Simulation summary

Crystal & Case & Functional & Remark & Result \\
\hline
bare Cu(111) slab & RuO4 adsorbed on a full inhibitor layer of 1-octanethiol (bound by OctSH → C8H17S* + ½ H2; 6.1 per nm²), less one molecule per cell,, 1.48 nm² cell, gas at 10 Pa & transition-state theory on r²SCAN+rVV10 & not checked against measurements; with estimated vibrations & log10 of the fractional coverage of physisorbed or chemisorbed intact molecules in equilibrium with the gas at 250 °C, not counting reactions 0.0 \\
amorphous SiO$_{2}$ film surface with an areal OH density of 4.1/nm² & MoCl5 adsorbed on a full inhibitor layer of (dimethylamino)dimethyl(3,3,3-trifluoropropyl)silane (bound by SiMe2(C2H4CF3)(NMe2) + H* → SiC5H10F3* + C2H7N; 2.1 per nm²), 1.45 nm² cell, gas at 10 Pa & transition-state theory on rev-vdW-DF2//r²SCAN+rVV10 & not checked against measurements; one patch of a glass that a learned potential made; the slab has a lower form; with estimated vibrations & log10 of the fractional coverage of physisorbed or chemisorbed intact molecules in equilibrium with the gas at 400 °C, not counting reactions -9.8 \\
TiN(100) (clean surface) & hydridodimethylaluminium adsorbed on a full inhibitor layer of aniline (bound by aniline → C6H6N* + ½ H2; 4.5 per nm²), 1.78 nm² cell, gas at 10 Pa & transition-state theory on optB88-vdW//r²SCAN+rVV10 & not checked against measurements; with estimated vibrations & log10 of the fractional coverage of physisorbed or chemisorbed intact molecules in equilibrium with the gas at 250 °C, not counting reactions -9.4 \\
bare W(110) slab & MoO2Br2 adsorbed on a full inhibitor layer of (dimethylamino)trimethylsilane (bound by SiMe3(NMe2) → SiC5H14N* + ½ H2; 2.0 per nm²), less one molecule per cell,, 1.48 nm² cell, gas at 10 Pa & transition-state theory on r²SCAN+rVV10 & not checked against measurements; with estimated vibrations & log10 of the fractional coverage of physisorbed or chemisorbed intact molecules in equilibrium with the gas at 400 °C, not counting reactions 0.0 \\
bare Ru(10-10) & bis(ethylcyclopentadienyl)ruthenium adsorbed on a full inhibitor layer of aniline (bound by aniline → C6H6N* + ½ H2; 3.3 per nm²), less one molecule per cell,, 0.92 nm² cell, gas at 10 Pa & transition-state theory on optB88-vdW//r²SCAN+rVV10 & not checked against measurements; crowded by its periodic images; its electronic state is in doubt; r2SCAN+rVV10's magnetism here may be an artefact; with estimated vibrations & log10 of the fractional coverage of physisorbed or chemisorbed intact molecules in equilibrium with the gas at 250 °C, not counting reactions -1.5 \\
amorphous HfO$_{2}$ film surface with an areal OH density of 6.7/nm² & MoCl5 adsorbed on a full inhibitor layer of bis(dimethylamino)dimethylsilane (bound by SiMe2(NMe2)2 + H* → SiC4H12N* + C2H7N; 1.7 per nm²), less one molecule per cell,, 1.19 nm² cell, gas at 10 Pa & transition-state theory on HSE06-D3(BJ)//r²SCAN+rVV10 & not checked against measurements; its electronic state is in doubt; one patch of a glass that a learned potential made; with estimated vibrations & log10 of the fractional coverage of physisorbed or chemisorbed intact molecules in equilibrium with the gas at 400 °C, not counting reactions -7.1 \\
Si(100)-(2×1), with one OH and one H on each dimer, and every OH on the same side of the row & tetrakis(dimethylamido)hafnium adsorbed on a full inhibitor layer of (dimethylamino)trimethylsilane (bound by SiMe3(NMe2) + H* → SiC3H9* + C2H7N; 3.4 per nm²), 1.18 nm² cell, gas at 10 Pa & transition-state theory on HSE06-D3(BJ)//r²SCAN+rVV10 & not checked against measurements; with estimated vibrations & log10 of the fractional coverage of physisorbed or chemisorbed intact molecules in equilibrium with the gas at 250 °C, not counting reactions -10.2 \\